Q: What does PBEsol give for Cd3Be5S4Se4 (P3m1) (at 12 GPa)?
A: The direction-averaged hole mass mh (harmonic mean) is 0.310 m0.